Calculated properties

We ran DFT (LDA) on InAlOs2O8 [P-1] and found that its DOS near EF (about ±0.4 eV) is 0.569 states/eV per atom, its spin polarization near EF is -3.47 % and its maximum atom-resolved spin moment is 0.404 Bohr magnetons. We ran DFT (r2SCAN) on NiMo3Nb4 [Pmmm] and found that its DOS near EF (about ±0.4 eV) is 0.799 states/eV per atom. When a substitutional Y impurity in alpha-tantalum (3.12% Y doping) is calculated with DFT (r2SCAN), the DOS near EF (about ±0.4 eV) is 1.260 states/eV per atom. When a neutral O vacancy (4-fold site) in Sr2IrInO6 [C2/m] (30-atom cell) is calculated with vdW-DF2, the DOS near EF (about ±0.4 eV) is 0.509 states/eV per atom, the spin polarization near EF is -31.16 %, the net spin magnetization integrated over the cell is 3.503 Bohr magnetons and the maximum atom-resolved spin moment is 0.743 Bohr magnetons. We ran hybrid DFT (HSE06) on HfZrGe2 [R-3m] and found that its DOS near EF (about ±0.4 eV) is 0.188 states/eV per atom. We ran DFT-PBEsol on MgSc2In [C2/m] and found that its DOS near EF (about ±0.4 eV) is 0.868 states/eV per atom, its G_Hill is 38.72 GPa, its E_VRH is 96.60 GPa, its Poisson's ratio (Voigt–Reuss–Hill average) is 0.247, its vL (polycrystal) is 5.141 km/s and its transverse acoustic velocity vT in polycrystalline form is 2.978 km/s. When a neutral Pd vacancy in half-Heusler BiPdHo (24-atom simulation cell) is calculated with DFT-PBEsol, the DOS near EF (about ±0.4 eV) is 1.982 states/eV per atom, the spin polarization near EF is -80.14 %, the net spin magnetization integrated over the cell is 29.75 Bohr magnetons and the maximum atom-resolved spin moment is 3.632 Bohr magnetons. We ran hybrid DFT (HSE06) on B substituting for N in ZrHf2N [Cmmm] (1-in-9 replacement) and found that its DOS near EF (about ±0.4 eV) is 0.417 states/eV per atom. We ran DFT (r2SCAN) on Pd substituting for Rh (site 3 of 3) in WMo4Rh5 [P4/mmm] (5% Pd) and found that its DOS near EF (about ±0.4 eV) is 0.605 states/eV per atom. When Ru substituting for V in paramontroseite VO2 [Pnma] (25% Ru) is calculated with MS-B86bl, the DOS near EF (about ±0.4 eV) is 0.450 states/eV per atom, the spin polarization near EF is 49.06 %, the net spin magnetization integrated over the cell is 3.002 Bohr magnetons and the maximum atom-resolved spin moment is 1.126 Bohr magnetons. When a neutral Y vacancy in SnGaY2Ge [P21/m] (30-atom simulation cell) is calculated with DFT (LDA), the DOS near EF (about ±0.4 eV) is 0.583 states/eV per atom. We ran hybrid DFT (HSE06) on a neutral Cu vacancy in Cu4CaSi3 [P4/mmm] (32-atom simulation cell) and found that its DOS near EF (about ±0.4 eV) is 0.305 states/eV per atom. We ran DFT (r2SCAN) on CuInAl [Ima2] and found that its DOS near EF (about ±0.4 eV) is 0.332 states/eV per atom and its ΔE_mix vs. I4/mcm Al2Cu and I4/mcm In2Cu is 82.10 meV atom⁻¹. We ran DFT-PBEsol on Cr substituting for Al in CsCl-type ruthenium aluminide (1-in-16 replacement) and found that its DOS near EF (about ±0.4 eV) is 0.778 states/eV per atom. When Ge substituting for Si (site 2 of 2) in BaSi2 (barium disilicide) [C2/m] (1-in-16 replacement) is calculated with HISS (remark: doubtful: the average over energy may be far from the value at the Fermi level itself, and can even change the other way), the DOS near EF (about ±0.4 eV) is 0.277 states/eV per atom. When a neutral Au-on-Ge antisite (4-fold site) in Ba2Au5Ge3 [P-4m2] (30-atom cell) is calculated with DFT (r2SCAN), the DOS near EF (about ±0.4 eV) is 0.339 states/eV per atom. When Ni3Ge2 [P2/c] is calculated with DFT (LDA), the DOS near EF (about ±0.4 eV) is 0.505 states/eV per atom. We ran MGGAC on a neutral In vacancy (site 1 of 2) in YIn3Te4 [R-3m] (32-atom cell) and found that its DOS near EF (about ±0.4 eV) is 0.274 states/eV per atom. We ran DFT (LDA) on Ru substituting for Ir in PtIrCaSi2 [Cmme] (1-in-6 replacement) and found that its DOS near EF (about ±0.4 eV) is 0.384 states/eV per atom. We ran r2SCAN+rVV10 on BaGa2Si2 [Cmcm] and found that its DOS near EF (about ±0.4 eV) is 0.157 states/eV per atom. We ran DFT-PBEsol on Fe substituting for Co in Pd7Co [C2/m] (1-in-4 replacement) and found that its DOS near EF (about ±0.4 eV) is 1.345 states/eV per atom, its spin polarization near EF is -31.65 %, its net spin magnetization integrated over the cell is 18.57 Bohr magnetons and its maximum atom-resolved spin moment is 3.319 Bohr magnetons. When a neutral Hf vacancy in Hf2Be17 [R-3m] (38-atom simulation cell) is calculated with DFT (r2SCAN), the DOS near EF (about ±0.4 eV) is 0.168 states/eV per atom. When Sc2Mo2Cr7Co [P21] (middle pair) is calculated with AM05, the DOS near EF (about ±0.4 eV) is 1.077 states/eV per atom. When a neutral Xe interstitial in CsTe2O6 [Fd-3m] (36-atom cell) is calculated with DFT-PBEsol, the DOS near EF (about ±0.4 eV) is 0.033 states/eV per atom.